We ran HSE06 on Fe_{Si} in diamond cubic silicon (Fd-3m) (charge 0, spin 2, about Cs symmetry, nucleus: Fe with 4 Si at 2.39 to 2.44 Å, part of the defect and with the most spin) (remark: transition-metal guests' couplings missed their lab check; the orbital term is left out, and may be large) and found that its isotropic hyperfine constant a of iron-57 is -6.09 MHz and its anisotropic ⁵⁷Fe hyperfine coupling constant b (A∥ = a + 2b) is -1.17 MHz.

When Fe_{Ti} in anatase titanium dioxide (I4_1/amd) (charge -2, spin 2, about D2d symmetry, nucleus: Fe with 6 O at 2.04 to 2.11 Å, part of the defect and with the most spin) is calculated with DD-PBE0 on HSE06 geometries (remark: transition-metal guests' couplings missed their lab check; the orbital term is left out, and may be large), the isotropic hyperfine constant a of iron-57 is -21.7 MHz and the anisotropic ⁵⁷Fe hyperfine coupling constant b (A∥ = a + 2b) is 4.38 MHz.

We ran DD-PBE0 on HSE06 geometries on Fe_{i} in monoclinic hafnia (P2_1/c) (charge +2, spin 2, about Ci symmetry, nucleus: Fe with 4 O at 1.94 to 1.98 Å and 2 Hf at 2.54 Å, part of the defect and with the most spin) (remark: transition-metal guests' couplings missed their lab check; the orbital term is left out, and may be large) and found that its isotropic hyperfine constant a of iron-57 is -11.9 MHz and its anisotropic ⁵⁷Fe hyperfine coupling constant b (A∥ = a + 2b) is -5.24 MHz.

We ran PBEsol on HSE06 geometries on Fe on Si's site in 4H-SiC (P63mc) (4H polytype, charge +2, spin 1, on the hexagonal site of Si, about C3v symmetry, nucleus: Fe with 4 C at 1.91 Å, part of the defect and with the most spin) (remark: transition-metal guests' couplings missed their lab check; may be spin-contaminated; the orbital term is left out, and may be large) and found that its isotropic hyperfine constant a of iron-57 is -8.84 MHz and its anisotropic ⁵⁷Fe hyperfine coupling constant b (A∥ = a + 2b) is -0.10 MHz.